Relaxed structures from a DFT study of these cases:
- TaCl5 adsorbed on a full inhibitor layer of (dimethylamino)trimethylsilane (bound by SiMe3(NMe2) → SiC5H14N* + ½ H2; 1.9 per nm²) on bare Ru(0001)
- the reaction TaCl5 → TaCl4* + Cl* at a full inhibitor layer of (dimethylamino)trimethylsilane (bound by SiMe3(NMe2) → SiC5H14N* + ½ H2; 1.9 per nm²) on bare Ru(0001)
- the reaction TaCl5 → TaCl5* (between the inhibitors) at a full inhibitor layer of (dimethylamino)trimethylsilane (bound by SiMe3(NMe2) → SiC5H14N* + ½ H2; 1.9 per nm²) on bare Ru(0001)
- TaCl5 adsorbed on a full inhibitor layer of (dimethylamino)trimethylsilane (bound by SiMe3(NMe2) → SiC5H14N* + ½ H2; 1.9 per nm²), less one molecule per cell, on bare Ru(0001)
- the reaction TaCl5 → TaCl4* + Cl* at a full inhibitor layer of (dimethylamino)trimethylsilane (bound by SiMe3(NMe2) → SiC5H14N* + ½ H2; 1.9 per nm²), less one molecule per cell, on bare Ru(0001)

They can include metastable forms and reference structures, such as a clean host or a free molecule. Learned potentials proposed many of the starting structures, and made any amorphous part.

A slab (C15Cl5H42N3Ru100Si3Ta, net moment 1 μB), relaxed in r2SCAN+rVV10 with the first 50 atoms held:
169
Lattice="13.485 0 0 -6.7425 11.6784 0 0 0 27.5" pbc="T T F"
Ru 0 1.557 6
Ru 2.697 1.557 6
Ru 5.394 1.557 6
Ru 8.091 1.557 6
Ru 10.788 1.557 6
Ru -1.349 3.893 6
Ru 1.348 3.893 6
Ru 4.045 3.893 6
Ru 6.742 3.893 6
Ru 9.439 3.893 6
Ru -2.697 6.229 6
Ru 0 6.229 6
Ru 2.697 6.229 6
Ru 5.394 6.229 6
Ru 8.091 6.229 6
Ru -4.046 8.564 6
Ru -1.349 8.564 6
Ru 1.348 8.564 6
Ru 4.045 8.564 6
Ru 6.742 8.564 6
Ru -5.394 10.9 6
Ru -2.697 10.9 6
Ru 0 10.9 6
Ru 2.697 10.9 6
Ru 5.394 10.9 6
Ru 1.348 0.779 8.126
Ru 4.045 0.779 8.126
Ru 6.742 0.779 8.126
Ru 9.439 0.779 8.126
Ru 12.136 0.779 8.126
Ru 0 3.114 8.126
Ru 2.697 3.114 8.126
Ru 5.394 3.114 8.126
Ru 8.091 3.114 8.126
Ru 10.788 3.114 8.126
Ru -1.349 5.45 8.126
Ru 1.348 5.45 8.126
Ru 4.045 5.45 8.126
Ru 6.742 5.45 8.126
Ru 9.439 5.45 8.126
Ru -2.697 7.786 8.126
Ru 0 7.786 8.126
Ru 2.697 7.786 8.126
Ru 5.394 7.786 8.126
Ru 8.091 7.786 8.126
Ru -4.046 10.121 8.126
Ru -1.349 10.121 8.126
Ru 1.348 10.121 8.126
Ru 4.045 10.121 8.126
Ru 6.742 10.121 8.126
Ru 0.003 1.56 10.244
Ru 2.69 1.562 10.243
Ru 5.397 1.568 10.245
Ru 8.105 1.559 10.246
Ru 1.352 3.898 10.235
Ru 4.049 3.894 10.245
Ru 6.739 3.898 10.25
Ru -1.342 8.558 10.239
Ru 4.04 8.567 10.249
Ru 6.731 8.566 10.243
Ru -5.395 10.92 10.23
Ru 0.009 10.887 10.248
Ru 10.776 1.557 10.264
Ru -1.346 3.889 10.252
Ru 9.44 3.895 10.267
Ru -2.692 6.23 10.256
Ru -0.004 6.228 10.265
Ru 2.693 6.228 10.26
Ru 5.4 6.231 10.262
Ru 8.072 6.236 10.272
Ru -4.058 8.567 10.263
Ru 1.341 8.566 10.262
Ru -2.693 10.888 10.252
Ru 2.685 10.895 10.266
Ru 5.385 10.895 10.254
Ru 1.345 0.743 12.342
Ru 4.068 0.784 12.295
Ru 6.733 0.791 12.296
Ru 9.445 0.782 12.298
Ru 12.104 0.758 12.287
Ru 0.054 3.117 12.297
Ru 2.732 3.122 12.281
Ru 5.366 3.124 12.277
Ru 8.094 3.089 12.291
Ru 10.789 3.109 12.326
Ru -1.349 5.445 12.325
Ru 1.378 5.47 12.296
Ru 4.022 5.45 12.286
Ru 9.422 5.465 12.271
Ru -2.673 7.822 12.285
Ru -0.009 7.77 12.295
Ru 2.716 7.775 12.294
Ru 5.372 7.798 12.304
Ru 8.119 7.759 12.34
Ru -4.066 10.13 12.308
Ru 4.047 10.109 12.288
Ru 6.745 10.135 12.309
Ru -1.339 10.168 12.328
Ru 6.721 5.411 12.405
Ru 1.36 10.079 12.411
C -1.167 11.551 14.009
C -5.481 11.167 14.103
H 6.372 0.712 14.155
H 7.16 10.405 14.248
H 12.392 1.403 14.26
H -4.544 10.538 14.28
H 4.659 0.355 14.42
C 8.7 7.387 14.372
Cl -2.215 4.29 14.498
H 9.535 6.675 14.536
H 7.439 3.194 14.554
Cl 0.861 3.553 14.649
H 5.112 7.875 14.621
N 6.725 5.189 14.693
N 1.226 9.963 14.74
H 5.131 3.806 14.842
H -4.428 8.326 14.813
H 8.701 4.414 14.899
H 4.627 5.501 14.874
H 0.887 7.86 14.884
H 2.59 8.353 14.88
H 3.215 10.612 14.886
H 5.29 11.435 14.927
H 8.77 0.244 14.954
H 3.057 1.917 15.018
H -1.41 8.069 14.968
C 7.67 4.128 15.101
C 12.104 0.825 15.162
C 5.397 4.804 15.214
C 1.587 8.616 15.242
Si -0.464 10.386 15.287
C 2.236 10.898 15.281
Si 7.277 6.779 15.378
H 11.118 1.18 15.467
C 5.782 7.895 15.497
H 6.097 8.934 15.617
H -2.555 9.229 15.614
C -1.512 8.9 15.669
Si 1.282 0.345 15.799
C 2.772 1.455 15.965
N -0.387 1.106 16.225
H 7.577 3.907 16.173
H 3.595 0.815 16.298
H 5.4 4.772 16.314
H 1.598 8.595 16.342
H 5.174 7.621 16.365
H 2.27 10.864 16.378
Ta -0.632 3.523 16.518
H 2.641 2.232 16.716
H -1.327 8.527 16.679
H 6.908 0.625 16.801
Cl -0.397 5.827 16.798
H -4.185 10.208 16.794
C -0.305 11.323 16.908
C 7.844 6.467 17.141
H 7.599 9.858 17.065
C -5.147 10.659 17.056
H 8.773 5.893 17.179
H 5.759 11.021 17.284
H -1.307 11.481 17.318
C 12.574 0.42 17.448
Cl 10.781 3.188 17.5
H 8.043 7.43 17.62
H 11.58 0.8 17.668
H 0.254 10.755 17.657
H 7.097 5.953 17.752
H -5.052 11.047 18.073
H -0.266 0.619 18.3
Cl 0.808 3.13 18.308

A slab (C10Cl5H28N2Ru100Si2Ta), relaxed in r2SCAN+rVV10 with the first 50 atoms held:
148
Lattice="13.485 0 0 -6.7425 11.6784 0 0 0 25" pbc="T T F"
Ru 0 1.557 6
Ru 2.697 1.557 6
Ru 5.394 1.557 6
Ru 8.091 1.557 6
Ru 10.788 1.557 6
Ru -1.349 3.893 6
Ru 1.348 3.893 6
Ru 4.045 3.893 6
Ru 6.742 3.893 6
Ru 9.439 3.893 6
Ru -2.697 6.229 6
Ru 0 6.229 6
Ru 2.697 6.229 6
Ru 5.394 6.229 6
Ru 8.091 6.229 6
Ru -4.046 8.564 6
Ru -1.349 8.564 6
Ru 1.348 8.564 6
Ru 4.045 8.564 6
Ru 6.742 8.564 6
Ru -5.394 10.9 6
Ru -2.697 10.9 6
Ru 0 10.9 6
Ru 2.697 10.9 6
Ru 5.394 10.9 6
Ru 1.348 0.779 8.126
Ru 4.045 0.779 8.126
Ru 6.742 0.779 8.126
Ru 9.439 0.779 8.126
Ru 12.136 0.779 8.126
Ru 0 3.114 8.126
Ru 2.697 3.114 8.126
Ru 5.394 3.114 8.126
Ru 8.091 3.114 8.126
Ru 10.788 3.114 8.126
Ru -1.349 5.45 8.126
Ru 1.348 5.45 8.126
Ru 4.045 5.45 8.126
Ru 6.742 5.45 8.126
Ru 9.439 5.45 8.126
Ru -2.697 7.786 8.126
Ru 0 7.786 8.126
Ru 2.697 7.786 8.126
Ru 5.394 7.786 8.126
Ru 8.091 7.786 8.126
Ru -4.046 10.121 8.126
Ru -1.349 10.121 8.126
Ru 1.348 10.121 8.126
Ru 4.045 10.121 8.126
Ru 6.742 10.121 8.126
Ru 0.005 1.571 10.248
Ru 8.089 1.56 10.244
Ru -1.343 3.896 10.244
Ru 6.741 3.885 10.205
Ru -4.044 8.56 10.217
Ru -1.348 8.557 10.232
Ru 4.037 8.569 10.245
Ru -5.396 10.912 10.247
Ru 2.692 1.565 10.261
Ru 5.389 1.563 10.261
Ru 10.786 1.559 10.257
Ru 1.341 3.889 10.262
Ru 4.055 3.898 10.253
Ru 9.435 3.903 10.263
Ru -2.707 6.228 10.266
Ru 0 6.222 10.254
Ru 2.693 6.232 10.258
Ru 5.403 6.236 10.261
Ru 8.08 6.236 10.293
Ru 6.743 8.544 10.285
Ru 1.346 8.573 10.263
Ru -2.686 10.897 10.257
Ru 0.009 10.888 10.252
Ru 2.692 10.89 10.256
Ru 5.387 10.897 10.254
Ru 1.334 0.752 12.329
Ru 4.051 0.769 12.286
Ru 6.758 0.808 12.265
Ru 9.465 0.793 12.286
Ru 12.11 0.762 12.276
Ru 2.712 3.138 12.323
Ru 5.427 3.1 12.303
Ru 8.109 3.07 12.276
Ru 10.771 3.1 12.276
Ru -1.34 5.47 12.278
Ru 1.347 5.481 12.287
Ru 3.995 5.474 12.28
Ru -2.664 7.787 12.277
Ru -0.006 7.766 12.297
Ru 2.679 7.766 12.287
Ru -4.036 10.119 12.265
Ru 4.053 10.144 12.284
Ru 6.715 10.148 12.279
Ru -1.373 10.153 12.321
Ru -0.022 3.12 12.392
Ru 6.697 5.404 12.391
Ru 9.476 5.429 12.371
Ru 5.353 7.809 12.38
Ru 8.105 7.848 12.423
Ru 1.348 10.145 12.401
H 2.964 3.689 14.274
C 1.278 0.44 14.441
C -1.649 10.743 14.36
Ta 7.399 6.533 14.544
H 5.139 0.15 14.574
H 9.333 0.343 14.623
H 11.225 3.03 14.649
Cl 5.997 4.433 14.582
H 0.022 7.482 14.573
N -0.135 3.085 14.663
Cl -4.786 8.624 14.683
N 1.325 10.319 14.678
H 7.602 0.719 14.811
H 12.009 1.441 14.82
H -0.927 5.04 14.818
Cl 9.485 5.288 14.81
Cl 5.334 7.808 14.817
H -2.602 10.382 14.772
H -6.3 11.479 14.758
H -4.549 11.613 14.779
H 0.844 4.956 14.887
H 2.241 8.413 14.899
H 3.355 9.792 14.901
C 8.392 0.02 15.101
C -1.415 2.496 15.109
H 3.675 2.364 15.227
C 2.815 3.035 15.171
C -0.077 4.46 15.202
C 2.375 9.442 15.242
Si 1.23 2.061 15.306
Si -0.324 9.885 15.329
H -1.525 7.73 15.394
C -0.47 8.025 15.398
H 2.907 3.758 15.99
H 8.536 0.074 16.188
H 11.958 2.579 16.198
H -0.137 4.458 16.299
H -0.015 7.65 16.322
H 2.365 9.464 16.34
Cl 7.346 6.439 16.963
C 0.924 1.819 17.144
C -0.392 10.473 17.112
H -0.437 11.561 17.198
H 0.084 1.152 17.344
H 1.813 1.349 17.574
H -1.307 10.074 17.559
H 0.76 2.752 17.69
H 0.443 10.116 17.721

A slab (C10Cl5H28N2Ru100Si2Ta), relaxed in r2SCAN+rVV10 with the first 50 atoms held:
148
Lattice="13.485 0 0 -6.7425 11.6784 0 0 0 25" pbc="T T F"
Ru 0 1.557 6
Ru 2.697 1.557 6
Ru 5.394 1.557 6
Ru 8.091 1.557 6
Ru 10.788 1.557 6
Ru -1.349 3.893 6
Ru 1.348 3.893 6
Ru 4.045 3.893 6
Ru 6.742 3.893 6
Ru 9.439 3.893 6
Ru -2.697 6.229 6
Ru 0 6.229 6
Ru 2.697 6.229 6
Ru 5.394 6.229 6
Ru 8.091 6.229 6
Ru -4.046 8.564 6
Ru -1.349 8.564 6
Ru 1.348 8.564 6
Ru 4.045 8.564 6
Ru 6.742 8.564 6
Ru -5.394 10.9 6
Ru -2.697 10.9 6
Ru 0 10.9 6
Ru 2.697 10.9 6
Ru 5.394 10.9 6
Ru 1.348 0.779 8.126
Ru 4.045 0.779 8.126
Ru 6.742 0.779 8.126
Ru 9.439 0.779 8.126
Ru 12.136 0.779 8.126
Ru 0 3.114 8.126
Ru 2.697 3.114 8.126
Ru 5.394 3.114 8.126
Ru 8.091 3.114 8.126
Ru 10.788 3.114 8.126
Ru -1.349 5.45 8.126
Ru 1.348 5.45 8.126
Ru 4.045 5.45 8.126
Ru 6.742 5.45 8.126
Ru 9.439 5.45 8.126
Ru -2.697 7.786 8.126
Ru 0 7.786 8.126
Ru 2.697 7.786 8.126
Ru 5.394 7.786 8.126
Ru 8.091 7.786 8.126
Ru -4.046 10.121 8.126
Ru -1.349 10.121 8.126
Ru 1.348 10.121 8.126
Ru 4.045 10.121 8.126
Ru 6.742 10.121 8.126
Ru 0.006 1.567 10.248
Ru 2.694 1.566 10.237
Ru 10.778 1.558 10.247
Ru 6.742 3.86 10.179
Ru -0.002 6.22 10.25
Ru 5.375 6.245 10.236
Ru 8.106 6.242 10.238
Ru -4.046 8.565 10.244
Ru -1.347 8.56 10.237
Ru 5.387 10.887 10.244
Ru 5.392 1.566 10.262
Ru 8.099 1.556 10.262
Ru -1.339 3.884 10.253
Ru 1.347 3.886 10.258
Ru 4.047 3.894 10.256
Ru 9.44 3.896 10.26
Ru -2.698 6.232 10.26
Ru 2.692 6.235 10.263
Ru 6.741 8.543 10.297
Ru 1.345 8.571 10.266
Ru 4.044 8.567 10.25
Ru -5.386 10.904 10.253
Ru -2.7 10.89 10.258
Ru 0.009 10.891 10.253
Ru 2.689 10.895 10.267
Ru 6.745 5.44 12.202
Ru 12.128 0.745 12.295
Ru 1.301 0.762 12.337
Ru 4.033 0.764 12.302
Ru 6.727 0.788 12.295
Ru 9.454 0.783 12.293
Ru 2.688 3.096 12.282
Ru 8.125 3.126 12.326
Ru 10.792 3.094 12.281
Ru 5.367 3.153 12.319
Ru 4.008 5.418 12.326
Ru 9.475 5.412 12.326
Ru -1.34 5.477 12.286
Ru 1.334 5.471 12.29
Ru -2.662 7.799 12.296
Ru -0.016 7.755 12.285
Ru 2.679 7.779 12.291
Ru -4.021 10.114 12.289
Ru 4.014 10.125 12.284
Ru 6.76 10.147 12.293
Ru -1.358 10.177 12.332
Ru 0.014 3.139 12.412
Ru 5.38 7.802 12.434
Ru 8.117 7.806 12.434
Ru 1.36 10.093 12.414
C 0.042 0.215 14.033
C -1.206 11.563 14.011
H 12.392 0.444 14.16
H 6.324 0.734 14.153
H 4.621 0.359 14.435
Cl 4.969 4.524 14.496
Cl 8.618 4.478 14.501
Ta 6.841 6.354 14.5
H 6.859 10.873 14.478
N 0.009 3.107 14.722
N 1.229 10.051 14.736
H 11.422 2.62 14.836
H -1.694 4.356 14.81
Cl 8.573 7.999 14.828
H 8.706 0.362 14.917
H 3.048 1.98 14.936
H 1.901 4.063 14.945
H 0.502 5.151 14.906
H 0.942 7.952 14.913
Cl 5.162 8.033 14.866
H -1.398 8.107 14.925
H 2.631 8.476 14.891
H 3.206 10.776 14.885
C -1.368 3.385 15.198
Si 0.608 1.479 15.296
C 0.868 4.184 15.272
C 1.631 8.724 15.256
Si -0.471 10.421 15.297
C 2.209 11.03 15.262
C 2.423 1.534 15.712
C -1.424 8.875 15.702
H 2.754 0.498 15.848
H -2.473 9.158 15.832
H -1.413 3.416 16.294
H 0.834 4.192 16.371
H 1.663 8.723 16.356
H 2.234 11.018 16.359
H -1.08 8.443 16.647
H 2.591 2.066 16.653
H 6.841 0.688 16.786
H 12.142 0.944 16.786
C -0.265 1.073 16.905
Cl 6.832 5.859 16.861
C -0.361 11.383 16.902
H 0.137 0.126 17.279
H -1.38 11.542 17.269
H -0.095 1.825 17.68
H 0.179 10.841 17.682

A slab (C10H28N2Ru100Si2), relaxed in r2SCAN+rVV10 with the first 50 atoms held:
142
Lattice="13.485 0 0 -6.7425 11.6784 0 0 0 25" pbc="T T F"
Ru 0 1.557 6
Ru 2.697 1.557 6
Ru 5.394 1.557 6
Ru 8.091 1.557 6
Ru 10.788 1.557 6
Ru -1.349 3.893 6
Ru 1.348 3.893 6
Ru 4.045 3.893 6
Ru 6.742 3.893 6
Ru 9.439 3.893 6
Ru -2.697 6.229 6
Ru 0 6.229 6
Ru 2.697 6.229 6
Ru 5.394 6.229 6
Ru 8.091 6.229 6
Ru -4.046 8.564 6
Ru -1.349 8.564 6
Ru 1.348 8.564 6
Ru 4.045 8.564 6
Ru 6.742 8.564 6
Ru -5.394 10.9 6
Ru -2.697 10.9 6
Ru 0 10.9 6
Ru 2.697 10.9 6
Ru 5.394 10.9 6
Ru 1.348 0.779 8.126
Ru 4.045 0.779 8.126
Ru 6.742 0.779 8.126
Ru 9.439 0.779 8.126
Ru 12.136 0.779 8.126
Ru 0 3.114 8.126
Ru 2.697 3.114 8.126
Ru 5.394 3.114 8.126
Ru 8.091 3.114 8.126
Ru 10.788 3.114 8.126
Ru -1.349 5.45 8.126
Ru 1.348 5.45 8.126
Ru 4.045 5.45 8.126
Ru 6.742 5.45 8.126
Ru 9.439 5.45 8.126
Ru -2.697 7.786 8.126
Ru 0 7.786 8.126
Ru 2.697 7.786 8.126
Ru 5.394 7.786 8.126
Ru 8.091 7.786 8.126
Ru -4.046 10.121 8.126
Ru -1.349 10.121 8.126
Ru 1.348 10.121 8.126
Ru 4.045 10.121 8.126
Ru 6.742 10.121 8.126
Ru 2.694 1.565 10.24
Ru 5.396 1.569 10.246
Ru 8.095 1.559 10.245
Ru 6.741 3.893 10.248
Ru -0.002 6.226 10.249
Ru -1.346 8.559 10.226
Ru 4.047 8.565 10.25
Ru -2.698 10.888 10.249
Ru 0.007 10.889 10.249
Ru 5.385 10.892 10.245
Ru 0.005 1.569 10.253
Ru 10.776 1.561 10.252
Ru -1.341 3.887 10.259
Ru 1.348 3.887 10.263
Ru 4.045 3.894 10.256
Ru 9.438 3.897 10.261
Ru -2.7 6.227 10.253
Ru 2.697 6.228 10.257
Ru 5.393 6.232 10.252
Ru 8.092 6.232 10.251
Ru -4.051 8.564 10.251
Ru 1.341 8.57 10.259
Ru 6.741 8.557 10.26
Ru -5.385 10.909 10.256
Ru 2.688 10.896 10.257
Ru 12.125 0.749 12.294
Ru 1.299 0.762 12.337
Ru 4.041 0.767 12.3
Ru 6.722 0.798 12.299
Ru 9.44 0.803 12.294
Ru 2.724 3.12 12.295
Ru 8.099 3.125 12.304
Ru 10.749 3.124 12.298
Ru 5.382 3.154 12.302
Ru 4.047 5.449 12.306
Ru 6.743 5.443 12.303
Ru -1.362 5.48 12.291
Ru 1.355 5.47 12.294
Ru 9.439 5.458 12.304
Ru -2.704 7.785 12.299
Ru -0.02 7.761 12.289
Ru 2.711 7.768 12.295
Ru 5.388 7.778 12.309
Ru 8.097 7.782 12.307
Ru -4.045 10.079 12.301
Ru 4.042 10.092 12.287
Ru 6.759 10.111 12.319
Ru -1.354 10.166 12.331
Ru 0.011 3.146 12.407
Ru 1.372 10.092 12.412
C 0.047 0.23 14.036
C -1.177 11.522 14.022
H 12.395 0.451 14.157
H 6.344 0.697 14.167
H 4.649 0.3 14.459
H 6.869 10.885 14.473
N 0.006 3.114 14.724
N 1.306 10.076 14.729
H 11.427 2.596 14.842
H -1.718 4.334 14.815
H 8.634 0.44 14.883
H 3.053 2.023 14.937
H 1.885 4.091 14.945
H 0.476 5.163 14.905
H -1.165 7.973 14.857
H 1.2 7.961 14.923
H 2.837 8.631 14.922
H 3.222 10.949 14.85
C -1.373 3.371 15.204
C 2.213 11.133 15.235
Si 0.617 1.492 15.291
C 0.852 4.2 15.274
C 1.811 8.793 15.272
Si -0.418 10.348 15.267
C -1.291 8.742 15.624
C 2.433 1.552 15.703
H -2.365 8.946 15.68
H 2.774 0.516 15.809
H -1.413 3.401 16.3
H 2.248 11.133 16.331
H 0.814 4.211 16.373
H 1.818 8.807 16.372
H -0.971 8.341 16.59
H 2.596 2.06 16.658
H 6.789 0.585 16.83
H 12.17 0.937 16.804
C -0.24 1.089 16.915
C -0.366 11.256 16.911
H 0.185 0.158 17.301
H -1.392 11.352 17.277
H -0.081 1.857 17.677
H 0.199 10.713 17.674

A slab (C10H28N2Ru100Si2), relaxed in r2SCAN+rVV10 with the first 50 atoms held:
142
Lattice="13.485 0 0 -6.7425 11.6784 0 0 0 25" pbc="T T F"
Ru 0 1.557 6
Ru 2.697 1.557 6
Ru 5.394 1.557 6
Ru 8.091 1.557 6
Ru 10.788 1.557 6
Ru -1.349 3.893 6
Ru 1.348 3.893 6
Ru 4.045 3.893 6
Ru 6.742 3.893 6
Ru 9.439 3.893 6
Ru -2.697 6.229 6
Ru 0 6.229 6
Ru 2.697 6.229 6
Ru 5.394 6.229 6
Ru 8.091 6.229 6
Ru -4.046 8.564 6
Ru -1.349 8.564 6
Ru 1.348 8.564 6
Ru 4.045 8.564 6
Ru 6.742 8.564 6
Ru -5.394 10.9 6
Ru -2.697 10.9 6
Ru 0 10.9 6
Ru 2.697 10.9 6
Ru 5.394 10.9 6
Ru 1.348 0.779 8.126
Ru 4.045 0.779 8.126
Ru 6.742 0.779 8.126
Ru 9.439 0.779 8.126
Ru 12.136 0.779 8.126
Ru 0 3.114 8.126
Ru 2.697 3.114 8.126
Ru 5.394 3.114 8.126
Ru 8.091 3.114 8.126
Ru 10.788 3.114 8.126
Ru -1.349 5.45 8.126
Ru 1.348 5.45 8.126
Ru 4.045 5.45 8.126
Ru 6.742 5.45 8.126
Ru 9.439 5.45 8.126
Ru -2.697 7.786 8.126
Ru 0 7.786 8.126
Ru 2.697 7.786 8.126
Ru 5.394 7.786 8.126
Ru 8.091 7.786 8.126
Ru -4.046 10.121 8.126
Ru -1.349 10.121 8.126
Ru 1.348 10.121 8.126
Ru 4.045 10.121 8.126
Ru 6.742 10.121 8.126
Ru 2.695 1.565 10.241
Ru 5.395 1.568 10.247
Ru 8.094 1.559 10.247
Ru 6.741 3.893 10.248
Ru -0.002 6.226 10.249
Ru -1.346 8.559 10.225
Ru 4.046 8.566 10.249
Ru -2.698 10.889 10.249
Ru 0.007 10.888 10.249
Ru 5.385 10.891 10.245
Ru 0.006 1.569 10.252
Ru 10.776 1.562 10.253
Ru -1.341 3.887 10.26
Ru 1.349 3.887 10.263
Ru 4.045 3.894 10.256
Ru 9.438 3.896 10.261
Ru -2.7 6.227 10.252
Ru 2.696 6.228 10.257
Ru 5.394 6.231 10.252
Ru 8.092 6.23 10.251
Ru -4.049 8.564 10.251
Ru 1.341 8.571 10.26
Ru 6.741 8.558 10.259
Ru -5.385 10.908 10.256
Ru 2.688 10.895 10.257
Ru 1.297 0.761 12.335
Ru 4.041 0.766 12.302
Ru 6.72 0.798 12.299
Ru 9.442 0.802 12.296
Ru 12.126 0.75 12.294
Ru 2.724 3.12 12.296
Ru 8.098 3.127 12.304
Ru 10.748 3.124 12.297
Ru 5.381 3.154 12.303
Ru 6.743 5.442 12.305
Ru -1.361 5.479 12.29
Ru 1.355 5.471 12.296
Ru 4.048 5.45 12.306
Ru 9.44 5.457 12.305
Ru -2.706 7.786 12.298
Ru -0.019 7.762 12.289
Ru 2.713 7.767 12.295
Ru 5.387 7.778 12.308
Ru 8.098 7.781 12.306
Ru -4.045 10.08 12.301
Ru 4.043 10.092 12.288
Ru 6.76 10.112 12.318
Ru -1.355 10.164 12.329
Ru 0.011 3.147 12.407
Ru 1.373 10.095 12.412
C 0.051 0.232 14.036
C -1.184 11.51 14.026
H 12.398 0.457 14.157
H 6.334 0.683 14.174
H 4.642 0.284 14.466
H 6.87 10.887 14.473
N 0.016 3.117 14.725
N 1.316 10.108 14.728
H -1.704 4.343 14.82
H -1.058 7.925 14.813
H 3.193 11.064 14.846
H 8.556 0.497 14.866
H 3.062 2.014 14.934
H 11.436 2.607 14.854
H 1.898 4.09 14.946
H 0.494 5.166 14.895
H 1.306 7.992 14.933
H 2.908 8.738 14.959
C -1.36 3.38 15.21
C 2.175 11.207 15.226
Si 0.625 1.493 15.291
C 0.864 4.204 15.269
C 1.87 8.854 15.29
Si -0.417 10.325 15.258
C -1.24 8.683 15.58
H -2.323 8.84 15.6
C 2.44 1.549 15.704
H 2.777 0.513 15.816
H -1.393 3.415 16.306
H 2.207 11.219 16.322
H 0.822 4.22 16.368
H 1.854 8.876 16.389
H -0.934 8.286 16.554
H 2.605 2.062 16.656
H 12.181 0.936 16.809
H 6.692 0.55 16.863
C -0.229 1.094 16.917
C -0.407 11.198 16.923
H 0.201 0.166 17.305
H -1.436 11.228 17.295
H -0.072 1.865 17.676
H 0.189 10.669 17.671

A slab (C10Cl5H28N2Ru100Si2Ta), relaxed in r2SCAN+rVV10 with the first 50 atoms held:
148
Lattice="13.485 0 0 -6.7425 11.6784 0 0 0 25" pbc="T T F"
Ru 0 1.557 6
Ru 2.697 1.557 6
Ru 5.394 1.557 6
Ru 8.091 1.557 6
Ru 10.788 1.557 6
Ru -1.349 3.893 6
Ru 1.348 3.893 6
Ru 4.045 3.893 6
Ru 6.742 3.893 6
Ru 9.439 3.893 6
Ru -2.697 6.229 6
Ru 0 6.229 6
Ru 2.697 6.229 6
Ru 5.394 6.229 6
Ru 8.091 6.229 6
Ru -4.046 8.564 6
Ru -1.349 8.564 6
Ru 1.348 8.564 6
Ru 4.045 8.564 6
Ru 6.742 8.564 6
Ru -5.394 10.9 6
Ru -2.697 10.9 6
Ru 0 10.9 6
Ru 2.697 10.9 6
Ru 5.394 10.9 6
Ru 1.348 0.779 8.126
Ru 4.045 0.779 8.126
Ru 6.742 0.779 8.126
Ru 9.439 0.779 8.126
Ru 12.136 0.779 8.126
Ru 0 3.114 8.126
Ru 2.697 3.114 8.126
Ru 5.394 3.114 8.126
Ru 8.091 3.114 8.126
Ru 10.788 3.114 8.126
Ru -1.349 5.45 8.126
Ru 1.348 5.45 8.126
Ru 4.045 5.45 8.126
Ru 6.742 5.45 8.126
Ru 9.439 5.45 8.126
Ru -2.697 7.786 8.126
Ru 0 7.786 8.126
Ru 2.697 7.786 8.126
Ru 5.394 7.786 8.126
Ru 8.091 7.786 8.126
Ru -4.046 10.121 8.126
Ru -1.349 10.121 8.126
Ru 1.348 10.121 8.126
Ru 4.045 10.121 8.126
Ru 6.742 10.121 8.126
Ru 0.001 1.567 10.244
Ru 2.693 1.561 10.244
Ru -1.342 3.887 10.249
Ru 6.748 3.889 10.233
Ru -2.696 6.226 10.249
Ru 2.691 6.227 10.229
Ru 5.389 6.235 10.205
Ru -1.346 8.565 10.25
Ru -5.396 10.911 10.246
Ru -2.687 10.89 10.25
Ru 5.399 1.559 10.251
Ru 8.093 1.561 10.251
Ru 10.778 1.554 10.257
Ru 1.339 3.886 10.274
Ru 4.062 3.894 10.257
Ru 9.427 3.899 10.284
Ru 0.001 6.212 10.26
Ru 8.089 6.226 10.256
Ru -4.049 8.555 10.265
Ru 1.348 8.574 10.27
Ru 4.035 8.574 10.25
Ru 6.743 8.551 10.277
Ru 0.009 10.893 10.254
Ru 2.69 10.894 10.256
Ru 5.388 10.896 10.263
Ru 1.342 0.735 12.314
Ru 4.062 0.785 12.271
Ru 6.718 0.805 12.272
Ru 9.461 0.776 12.283
Ru 12.104 0.754 12.273
Ru 2.725 3.082 12.3
Ru 5.388 3.111 12.291
Ru 10.795 3.092 12.279
Ru 6.679 5.445 12.349
Ru -1.322 5.451 12.274
Ru 1.363 5.459 12.306
Ru 4.054 5.455 12.294
Ru -2.662 7.769 12.28
Ru -0.032 7.779 12.294
Ru 2.712 7.764 12.3
Ru 5.385 7.807 12.284
Ru -4.049 10.134 12.276
Ru -1.379 10.14 12.332
Ru 4.066 10.122 12.296
Ru 6.72 10.122 12.294
Ru -0.013 3.081 12.405
Ru 8.091 3.097 12.378
Ru 9.515 5.443 12.369
Ru 8.082 7.824 12.386
Ru 1.346 10.136 12.391
Cl 2.756 6.217 14.26
C 1.284 0.152 14.363
H 3.051 3.391 14.397
H 0.087 7.27 14.419
C -1.751 10.327 14.426
Ta 7.6 5.636 14.511
H 7.171 0.611 14.605
H 8.961 0.55 14.558
H 11.985 1.216 14.673
N -0.112 2.836 14.693
H 11.247 2.84 14.671
N 1.269 10.334 14.67
H -6.315 11.206 14.667
H -4.551 11.305 14.706
H -1.944 11.364 14.741
Cl 10.071 5.677 14.75
Cl 7.853 8.043 14.847
H -2.616 9.725 14.751
Cl 7.934 3.249 14.901
H 3.361 10.155 14.9
C 8.058 0.089 14.994
H -0.853 4.792 14.97
C 12.078 2.238 15.068
H 0.901 4.645 15.131
H 2.469 8.644 15.118
Si 1.24 1.762 15.284
H 3.683 2.044 15.332
C 2.835 2.731 15.261
C -0.046 4.161 15.35
Si -0.29 9.652 15.332
C 2.446 9.711 15.314
C -0.196 7.792 15.353
H -1.183 7.406 15.626
Cl 5.834 5.612 16.026
H 8.101 0.259 16.078
H 2.882 3.408 16.121
H 0.524 7.45 16.102
H 11.962 2.202 16.16
H -0.169 4.064 16.437
H 2.436 9.889 16.398
C 0.911 1.401 17.101
C -0.397 10.168 17.138
H 0.065 0.726 17.25
H -0.576 11.238 17.259
H 1.796 0.896 17.502
H -1.254 9.649 17.578
H 0.75 2.296 17.706
H 0.482 9.898 17.729
